DFT results

Q: What does OFR2 give for Ta5Pt [Cmmm]?
A: The mean density of states in a window of roughly ±0.4 eV centred on EF is 0.824 states/eV per atom.